Relaxed structures from a DFT study of P on As's site at the Ga core of the 90° Shockley partial in GaAs (F-43m)

They can include metastable forms and reference structures, such as a clean host or a free molecule. Learned potentials proposed many of the starting structures, and made any amorphous part.

The defect in the dipole's cell (As287Ga288P, charge -2), relaxed in r2SCAN:
576
Lattice="19.6274 -19.6999 0.0151 21.968 19.6999 -0.0305 0 0 16.0337" pbc="T T T"
Ga 22.721 -15.994 0.01
As 22.622 -13.537 0.009
Ga 17.994 -12.712 0.011
Ga 24.904 -12.673 0.004
As 10.972 -10.264 0.016
As 17.964 -10.251 0.009
As 24.877 -10.231 0.005
Ga 20.284 -9.436 0.01
As 20.315 -6.98 0.014
As 27.2 -6.984 0.007
Ga 22.632 -6.154 0.012
Ga 29.504 -6.187 0.02
Ga 8.593 -6.117 0.014
Ga 15.696 -6.141 0.003
As 8.501 -3.66 0.016
As 15.825 -3.683 0
As 22.742 -3.702 0.018
As 29.543 -3.745 0.012
Ga 3.811 -2.866 0.01
Ga 18.186 -2.871 0.008
Ga 25.055 -2.863 0.006
As 18.519 -0.428 0.008
As 25.31 -0.421 0.032
Ga 1.118 0.417 0.019
Ga 20.84 0.414 -0.002
As 28.125 2.816 0.01
As 35.439 2.821 -0.009
As 21.134 2.864 0.007
P 14.349 3.006 0.003
Ga 16.57 3.724 0.007
Ga 23.472 3.695 0.007
Ga 37.744 3.706 -0.019
As 30.587 6.07 0.014
As 16.699 6.164 0.008
As 23.581 6.155 0.004
Ga 32.92 6.939 -0.011
Ga 18.996 6.975 0.001
Ga 25.912 6.972 0.007
As 12.132 9.417 -0.014
As 19.019 9.425 -0.002
As 25.944 9.436 -0.002
Ga 14.43 10.209 0.019
Ga 21.317 10.256 -0.008
Ga 28.272 10.256 0.004
As 14.405 12.644 0.048
As 21.28 12.713 -0.018
As 28.245 12.723 -0.011
Ga 16.687 13.469 -0.019
Ga 23.582 13.54 -0.018
Ga 18.853 16.797 -0.027
As 3.457 -0.414 0.077
Ga 7.914 0.4 0.06
Ga 30.539 3.562 0.054
Ga 31.846 -3.011 0.156
Ga 13.894 0.691 0.267
As 32.359 -0.62 0.586
Ga 11.648 0.627 1.299
As 34.672 -0.601 1.716
Ga 12.174 -6.051 1.943
As 12.236 -3.568 1.853
As 28.689 -0.454 1.947
As 10.979 2.944 1.892
Ga 13.237 3.806 1.925
Ga 8.703 7.018 1.948
As 16.982 -16.818 2.004
Ga 19.283 -15.985 2.013
As 19.168 -13.532 2.012
As 26.045 -13.502 1.992
Ga 14.459 -12.752 2.011
Ga 21.473 -12.713 2.012
As 14.459 -10.267 2.008
As 21.438 -10.258 2.011
As 28.306 -10.253 1.993
Ga 30.617 -9.501 2.003
Ga 9.812 -9.394 2.024
Ga 16.793 -9.436 2.016
Ga 23.74 -9.427 2.013
As 30.606 -7.079 2.007
As 16.831 -6.967 2.023
As 23.767 -6.978 2.014
As 9.825 -6.899 2.014
Ga 19.169 -6.156 2.02
Ga 26.074 -6.163 2.008
As 5.027 -3.67 2.022
As 19.29 -3.698 2.031
As 26.158 -3.712 2.008
Ga 35.098 -3.008 1.977
Ga 21.626 -2.864 2.022
Ga 28.466 -2.912 2.012
Ga 14.676 -2.797 1.977
As 21.886 -0.412 2.04
Ga 17.49 0.406 2.042
Ga 24.214 0.43 2.017
Ga 39.299 0.43 1.969
As 4.239 2.874 2
As 17.694 2.862 2.001
As 24.612 2.872 2.018
Ga 34.135 3.556 1.99
Ga 20.004 3.691 2.008
Ga 26.995 3.674 2.014
Ga 6.492 3.757 1.963
As 20.125 6.147 2.007
As 27.075 6.145 2.015
As 34.09 6.064 1.986
As 13.275 6.228 1.996
Ga 29.431 6.929 2.025
Ga 15.576 6.983 2.008
Ga 22.435 6.98 2.007
As 15.583 9.415 2.016
As 22.471 9.44 1.999
As 29.46 9.423 2.006
Ga 17.872 10.238 2.003
Ga 24.785 10.269 2
As 17.835 12.683 1.994
As 24.761 12.731 1.991
Ga 20.118 13.52 1.988
Ga 27.079 13.569 1.996
As 20.014 15.972 1.973
Ga 22.29 16.814 1.974
As 21.98 19.272 1.983
Ga 32.891 -6.292 2.091
Ga 7.345 -2.79 2.063
As 15.195 -0.383 2.052
Ga 4.654 0.425 2.066
As 31.686 2.748 2.102
As 32.852 -3.865 2.18
As 7.036 -0.336 2.204
Ga 30.966 0.366 2.337
As 11.755 -0.356 3.628
Ga 35.714 0.401 3.825
Ga 11.19 -2.745 3.912
As 38.103 -0.429 3.902
Ga 27.639 0.385 3.947
As 14.28 2.872 3.949
Ga 9.865 3.809 3.925
As 9.846 6.238 3.945
As 20.44 -16.823 4.016
Ga 22.73 -15.993 4.022
As 15.671 -13.545 4.01
As 22.618 -13.542 4.017
Ga 17.993 -12.719 4.014
Ga 24.909 -12.717 4.011
As 10.976 -10.266 4.022
As 17.967 -10.259 4.015
As 24.865 -10.272 4.014
Ga 27.161 -9.471 4.003
Ga 13.298 -9.391 4.004
Ga 20.287 -9.44 4.016
As 20.325 -6.983 4.018
As 27.157 -7.041 4.012
As 13.318 -6.9 3.984
Ga 29.467 -6.327 4.011
Ga 22.64 -6.152 4.017
Ga 15.672 -6.105 4.023
Ga 8.671 -6.001 4.024
As 29.45 -3.917 3.999
As 36.237 -3.763 3.997
As 22.755 -3.699 4.019
As 15.765 -3.637 4.034
As 8.699 -3.492 4.03
Ga 3.788 -2.877 4.015
Ga 18.149 -2.853 4.033
Ga 25.073 -2.872 4.013
As 3.452 -0.421 4.019
As 25.324 -0.419 4.013
Ga 1.136 0.422 3.996
As 28.135 2.821 4.038
As 35.412 2.848 3.974
As 21.133 2.87 4.018
As 7.58 3.001 3.989
Ga 16.578 3.674 4.008
Ga 23.471 3.705 4.016
Ga 37.745 3.694 3.968
As 16.682 6.128 4.01
As 23.588 6.167 4.013
Ga 32.931 6.936 4
Ga 12.141 7.01 4.001
Ga 18.981 6.955 4.01
Ga 25.921 6.992 4.012
As 12.132 9.437 4.007
As 19.013 9.408 4.003
As 25.965 9.462 4.004
Ga 14.441 10.193 4.026
Ga 21.31 10.246 4.004
Ga 28.299 10.298 4.002
As 21.275 12.702 3.993
As 28.305 12.785 3.994
Ga 16.688 13.488 4
Ga 23.574 13.531 3.992
As 23.462 15.985 3.981
Ga 18.854 16.818 3.963
As 18.482 -0.409 4.103
Ga 14.052 0.4 4.051
Ga 20.819 0.42 4.069
Ga 30.562 3.591 4.105
As 30.589 6.087 4.057
As 14.425 12.619 4.051
Ga 31.668 -3.048 4.186
Ga 8.073 0.611 4.291
As 31.143 -0.644 4.67
Ga 10.31 0.602 5.327
As 28.882 -0.614 5.798
As 34.811 -0.473 5.876
Ga 39.255 0.417 5.924
As 10.939 2.925 5.91
As 16.957 -16.826 6.008
Ga 19.268 -15.997 6.018
As 19.159 -13.539 6.022
As 26.045 -13.501 6.029
Ga 14.501 -12.706 6.015
Ga 21.467 -12.72 6.023
As 21.431 -10.264 6.023
As 28.31 -10.255 6.008
As 14.481 -10.236 6.005
Ga 30.614 -9.481 6.03
Ga 9.814 -9.395 6.025
Ga 16.812 -9.421 6.016
Ga 23.734 -9.437 6.017
As 30.605 -7.053 6.037
As 16.85 -6.96 6.013
As 23.759 -6.988 6.023
As 9.824 -6.902 6.026
Ga 19.187 -6.151 6.022
Ga 26.067 -6.191 6.022
Ga 12.17 -6.051 6.008
As 5.002 -3.7 6.012
As 19.315 -3.697 6.022
As 26.134 -3.746 6.026
As 12.223 -3.563 6.007
Ga 28.441 -3.017 5.996
Ga 21.655 -2.863 6.029
Ga 35.08 -2.937 5.983
Ga 7.306 -2.81 6.013
As 21.976 -0.416 6.043
Ga 24.302 0.432 6.039
As 4.237 2.88 6.014
As 17.688 2.862 6.025
As 24.613 2.881 6.025
Ga 13.229 3.717 5.97
Ga 20.007 3.685 6.023
Ga 26.978 3.689 6.018
Ga 34.226 3.675 6.018
Ga 6.502 3.759 6.02
As 20.12 6.145 6.018
As 34.15 6.145 6.001
As 13.256 6.164 5.996
As 27.073 6.156 6.02
Ga 15.558 6.95 6.013
Ga 8.709 7.009 5.968
Ga 22.432 6.975 6.016
Ga 29.418 6.969 6.034
As 15.58 9.387 6.022
As 22.468 9.434 6.009
As 29.453 9.449 6.014
Ga 17.87 10.22 6.004
Ga 24.783 10.258 6.008
As 17.841 12.666 5.993
As 24.751 12.717 5.998
Ga 20.118 13.528 5.992
Ga 27.067 13.546 5.993
As 20.013 15.985 5.972
Ga 22.292 16.826 5.981
As 21.984 19.286 5.965
Ga 32.903 -6.294 6.062
As 32.871 -3.866 6.111
Ga 14.633 -2.779 6.065
As 6.753 -0.4 6.096
Ga 4.475 0.416 6.056
Ga 17.304 0.418 6.098
As 31.903 2.808 6.11
As 14.913 -0.329 6.209
Ga 32.555 0.409 6.338
As 10.199 -0.385 7.638
Ga 10.811 -2.773 7.915
Ga 35.917 0.369 7.88
Ga 9.872 3.775 7.931
As 20.432 -16.824 8.025
Ga 22.723 -15.994 8.028
As 15.676 -13.534 8.023
As 22.624 -13.536 8.027
Ga 17.996 -12.709 8.028
Ga 24.906 -12.674 8.021
As 10.978 -10.252 8.033
As 17.968 -10.246 8.027
As 24.88 -10.231 8.023
Ga 13.311 -9.415 8.013
Ga 20.289 -9.43 8.028
Ga 27.185 -9.427 8.013
As 20.327 -6.972 8.031
As 27.205 -6.983 8.027
As 13.352 -6.94 7.991
Ga 29.513 -6.195 8.042
Ga 8.593 -6.116 8.032
Ga 15.701 -6.136 8.022
Ga 22.647 -6.145 8.032
As 36.239 -3.794 7.968
As 8.501 -3.658 8.034
As 15.829 -3.68 8.019
As 22.774 -3.687 8.036
As 29.562 -3.744 8.04
Ga 3.811 -2.864 8.028
Ga 18.192 -2.867 8.031
Ga 25.104 -2.86 8.04
As 18.534 -0.424 8.034
As 25.512 -0.418 7.976
As 38.228 -0.437 7.958
Ga 1.112 0.417 8.037
Ga 20.862 0.416 8.034
Ga 27.919 0.401 7.985
As 35.44 2.817 8.004
As 7.629 2.881 8.003
As 21.141 2.868 8.029
As 28.186 2.852 7.998
As 14.352 3.003 8.016
Ga 23.478 3.699 8.034
Ga 37.746 3.703 7.996
Ga 16.636 3.751 8.027
As 30.599 6.107 8.028
As 9.839 6.208 7.968
As 16.708 6.185 8.026
As 23.583 6.157 8.025
Ga 12.136 6.986 7.999
Ga 19.002 6.992 8.02
Ga 25.915 6.968 8.028
Ga 32.936 6.955 8.008
As 12.131 9.416 8.011
As 19.022 9.438 8.016
As 25.946 9.433 8.017
Ga 14.437 10.186 8.023
Ga 21.319 10.265 8.011
Ga 28.272 10.257 8.023
As 14.416 12.613 8.042
As 21.281 12.719 8.001
As 28.245 12.724 8.007
Ga 16.689 13.465 7.989
Ga 23.582 13.545 8.001
As 23.475 16 7.989
Ga 18.855 16.799 7.977
As 3.454 -0.413 8.095
Ga 7.91 0.4 8.076
Ga 30.591 3.618 8.069
Ga 31.879 -3.027 8.167
Ga 13.876 0.623 8.294
As 32.443 -0.637 8.571
Ga 11.637 0.611 9.327
As 34.707 -0.624 9.751
As 12.237 -3.567 9.87
As 10.966 2.933 9.919
As 16.977 -16.82 10.022
Ga 19.279 -15.985 10.03
As 19.168 -13.531 10.029
As 26.046 -13.501 10.011
Ga 14.468 -12.742 10.029
Ga 21.475 -12.71 10.029
As 14.466 -10.258 10.025
As 21.443 -10.254 10.029
As 28.305 -10.251 10.014
Ga 30.612 -9.492 10.03
Ga 9.814 -9.392 10.043
Ga 16.799 -9.428 10.034
Ga 23.746 -9.42 10.031
As 30.6 -7.067 10.043
As 16.84 -6.958 10.041
As 23.781 -6.969 10.033
As 9.826 -6.898 10.031
Ga 19.18 -6.148 10.038
Ga 26.089 -6.146 10.033
Ga 12.175 -6.049 9.96
As 5.025 -3.669 10.04
As 19.311 -3.689 10.046
As 26.203 -3.694 10.042
Ga 35.123 -3.035 9.987
Ga 21.656 -2.855 10.04
Ga 14.679 -2.806 10.002
As 21.992 -0.409 10.032
As 28.856 -0.442 10.048
Ga 24.371 0.413 10.015
Ga 39.275 0.425 9.983
As 4.241 2.875 10.019
As 17.712 2.867 10.029
As 24.643 2.868 10.027
Ga 34.148 3.575 10.007
Ga 20.017 3.696 10.034
Ga 27.026 3.651 10.047
Ga 6.496 3.758 9.984
Ga 13.208 3.822 10.002
As 27.09 6.129 10.025
As 34.104 6.079 10.003
As 13.269 6.239 10.024
As 20.126 6.153 10.025
Ga 8.704 7.018 9.97
Ga 15.574 6.984 10.031
Ga 22.437 6.983 10.027
As 15.58 9.417 10.037
As 22.471 9.443 10.018
As 29.462 9.427 10.025
Ga 17.868 10.242 10.02
Ga 24.786 10.27 10.018
As 17.83 12.688 10.011
As 24.76 12.732 10.009
Ga 20.113 13.525 10.005
Ga 27.078 13.569 10.014
As 20.006 15.976 9.988
Ga 22.283 16.817 9.991
As 21.965 19.274 9.998
Ga 32.906 -6.34 10.081
As 32.902 -3.938 10.148
Ga 28.525 -2.893 10.067
Ga 7.344 -2.79 10.081
As 15.202 -0.396 10.08
Ga 4.652 0.426 10.084
Ga 17.492 0.409 10.057
As 31.72 2.797 10.104
Ga 29.439 6.935 10.05
As 7.036 -0.335 10.223
Ga 31.187 0.393 10.345
As 11.752 -0.361 11.654
Ga 11.188 -2.749 11.932
As 38.094 -0.431 11.93
Ga 35.699 0.394 11.873
As 20.438 -16.822 12.033
Ga 22.73 -15.99 12.039
As 15.671 -13.548 12.028
As 22.62 -13.538 12.034
Ga 17.993 -12.719 12.031
Ga 24.911 -12.709 12.029
As 10.979 -10.264 12.039
As 17.97 -10.258 12.032
As 24.872 -10.262 12.032
Ga 13.3 -9.388 12.021
Ga 20.291 -9.436 12.033
Ga 27.167 -9.448 12.023
As 20.333 -6.98 12.035
As 27.173 -7.015 12.037
As 13.32 -6.898 12
Ga 29.471 -6.242 12.042
Ga 15.675 -6.103 12.043
Ga 22.65 -6.144 12.036
Ga 8.671 -6.003 12.042
As 36.236 -3.769 12.027
As 22.78 -3.691 12.037
As 8.698 -3.494 12.047
Ga 3.784 -2.877 12.032
Ga 18.156 -2.85 12.043
As 3.447 -0.42 12.035
As 25.429 -0.416 12.045
Ga 1.127 0.421 12.012
As 35.404 2.844 11.998
As 14.279 2.872 11.999
As 21.144 2.869 12.036
As 7.582 3.003 12.014
Ga 16.576 3.679 12.026
Ga 23.487 3.693 12.034
Ga 37.736 3.689 11.989
Ga 9.869 3.805 11.954
As 16.679 6.134 12.033
As 9.847 6.236 11.966
As 23.595 6.158 12.025
Ga 32.935 6.938 12.018
Ga 12.139 7.013 12.031
Ga 18.978 6.959 12.027
Ga 25.929 6.98 12.025
As 12.13 9.44 12.033
As 19.009 9.412 12.021
As 25.968 9.454 12.017
Ga 21.307 10.249 12.021
Ga 28.3 10.295 12.022
As 21.27 12.705 12.01
As 28.305 12.782 12.012
Ga 16.682 13.485 12.021
Ga 23.57 13.532 12.009
As 23.456 15.987 11.998
Ga 18.849 16.818 11.985
As 29.52 -3.829 12.069
As 15.77 -3.635 12.056
Ga 31.801 -3.021 12.124
Ga 25.104 -2.858 12.051
As 18.509 -0.407 12.1
Ga 27.8 0.342 12.137
Ga 14.05 0.399 12.068
Ga 20.857 0.416 12.051
As 28.161 2.813 12.07
Ga 30.57 3.587 12.128
As 30.598 6.085 12.075
Ga 14.439 10.198 12.051
As 14.419 12.621 12.076
Ga 8.075 0.613 12.311
As 31.446 -0.683 12.444
Ga 10.312 0.602 13.351
Ga 39.253 0.414 13.947
As 10.956 2.922 13.937
As 16.954 -16.827 14.028
Ga 19.264 -15.998 14.035
As 19.159 -13.54 14.038
As 26.045 -13.498 14.046
Ga 14.495 -12.713 14.031
Ga 21.467 -12.718 14.039
As 21.435 -10.261 14.04
As 14.478 -10.241 14.021
As 28.31 -10.249 14.024
Ga 30.611 -9.463 14.046
Ga 9.813 -9.398 14.043
Ga 16.809 -9.426 14.033
Ga 23.737 -9.426 14.033
As 16.849 -6.965 14.03
As 23.768 -6.977 14.042
As 9.825 -6.904 14.043
Ga 19.184 -6.153 14.035
Ga 26.074 -6.155 14.042
Ga 12.171 -6.053 14.025
As 5 -3.7 14.027
As 19.311 -3.7 14.033
As 12.223 -3.565 14.025
Ga 21.65 -2.867 14.036
Ga 35.085 -2.935 14.02
Ga 7.305 -2.811 14.029
Ga 28.464 -2.826 14.038
As 34.85 -0.475 13.953
As 21.964 -0.421 14.041
Ga 24.288 0.42 14.031
As 4.235 2.88 14.03
As 17.672 2.862 14.046
As 24.621 2.871 14.041
Ga 13.259 3.695 14.049
Ga 19.998 3.681 14.038
Ga 26.991 3.688 14.047
Ga 34.203 3.662 14.04
Ga 6.498 3.762 14.038
As 13.26 6.149 14.021
As 20.119 6.141 14.03
As 34.144 6.135 14.02
As 27.074 6.155 14.036
Ga 8.709 7.014 13.985
Ga 15.554 6.958 14.039
Ga 22.434 6.969 14.028
As 22.467 9.429 14.022
As 29.455 9.442 14.033
Ga 17.867 10.221 14.025
Ga 24.783 10.254 14.02
As 17.836 12.666 14.015
As 24.75 12.714 14.011
Ga 20.113 13.528 14.012
Ga 27.065 13.544 14.009
As 20.008 15.986 13.996
Ga 22.288 16.826 14.001
As 21.984 19.286 13.985
As 30.603 -7.037 14.052
Ga 32.9 -6.27 14.091
As 32.872 -3.849 14.137
As 26.18 -3.713 14.057
Ga 14.631 -2.77 14.086
As 28.986 -0.464 14.096
As 6.755 -0.4 14.113
Ga 4.475 0.416 14.071
Ga 17.313 0.417 14.095
As 31.887 2.777 14.132
Ga 29.42 6.959 14.054
As 15.575 9.397 14.05
As 14.918 -0.316 14.225
Ga 32.555 0.371 14.285
As 10.205 -0.387 15.658
Ga 10.811 -2.776 15.932
Ga 27.653 0.358 15.92
Ga 35.949 0.386 15.918
Ga 9.871 3.777 15.944
As 20.431 -16.824 16.041
As 15.674 -13.534 16.04
Ga 13.305 -9.423 16.029
Ga 27.181 -9.426 16.027
As 13.348 -6.947 16.007
As 36.234 -3.793 16.006
As 38.245 -0.439 15.994
As 7.629 2.882 16.018
As 9.841 6.211 15.982
Ga 12.14 6.988 16.012
As 23.477 15.996 16.005
